First-principles data

anti-CdI2-type Ti₂O [P-3m1, no. 164] by PBEsol → resistivity–mean free path product in the basal plane 22.37 10⁻¹⁶ Ω m², ρλ product along [001] 10.46 10⁻¹⁶ Ω m²
rock-salt TaC [Fm-3m], +0.8% biaxial strain in the (001) plane by PBEsol → resistivity–mean free path product in the basal plane 6.960 10⁻¹⁶ Ω m², ρλ product along [001] 7.009 10⁻¹⁶ Ω m², E(ε) − E(0) 3.556 meV/atom, direction-averaged in-plane stress σ_ip (positive for tension) 6.435 GPa
delta-TiCu [P4/mmm] by r2SCAN → resistivity–mean free path product in the basal plane 4.881 10⁻¹⁶ Ω m², ρλ product along [001] 6.837 10⁻¹⁶ Ω m²
trigonal NbTa₂C₃ [P-3m1, no. 164], in the HfTa₂C₃ lattice by r2SCAN (remark: doubtful) → resistivity–mean free path product in the basal plane 7.545 10⁻¹⁶ Ω m²